Simulation summary

Formula, Symmetry, Functional, GH [GPa], Hill-averaged Young's modulus [GPa], c11 [GPa], c12 [GPa], c13 [GPa], c33 [GPa]
tetragonal YRh₂Zn₄, P4₂/mnm, PET-OMat-S (machine-learned potential), 19.69, 55.61, 116.1, 94.00, 97.53, 147.6